Simulation summary

2H-carborundum (space group P6_3mc), wurtzite starting geometry; DFT-LDA; energy relative to the P63mc (form 1) phase: 3.34 meV/atom
4H-zinc monosulfide, P63mc (form 2) before relaxation; PET-OMAD-S (machine-learned potential); energy relative to the P63mc (form 1) phase: 0.79 meV/atom